Calculated properties

crystal & space group & system & method & remark & result \\
\hline
osbornite (titanium nitride) & - & ε$_{biax}$ = +2% in the (001) plane & PET-MAD-S 1.6 (machine-learned potential) & without LO-TO splitting & highest zone-center phonon 551 cm⁻¹ \\
Zn$_{2}$NCl & P3m1 & biaxially strained by +3% in the (0001) plane, cell otherwise fixed & PBE+D3(BJ) & - & energy relative to the unstrained cell 16.85 meV/atom; mean in-plane stress, positive in tension 5.142 GPa \\
InYO3 & P3m1 & - & GGA-PBEsol & doubtful & hole mass (harmonic mean over directions) 0.957 m_e \\
In5GaSe6 & - & sheet, +3% biaxial strain in its plane & PET-OMat-S+D3(BJ) (machine-learned potential) & - & energy relative to the unstrained cell 12.59 meV/atom; mean in-plane stress, positive in tension 1.842 N/m \\
YGa2 & P6/mmm & +3% uniaxial strain along [0001] & GGA-PBEsol & - & density of states within about 0.2 eV of the Fermi level 0.394 states/eV per atom; mean Fermi velocity 6.576 10⁵ m/s; energy relative to the unstrained cell 5.177 meV/atom \\
ZnSnO2 & P4/nmm & - & r²SCAN+rVV10 & - & computed smallest direct gap 1.576 eV \\
Al4InN5 & R-3m & - & PET-OMat-S (machine-learned potential) & without LO-TO splitting & highest zone-center phonon 780 cm⁻¹ \\
ordered In$_{0.5}$Al$_{0.5}$N & P3m1 & ε$_{biax}$ = +2% in the (11$\bar{2}$0) plane & GGA-PBE & - & volume 13.7 Å³ per atom \\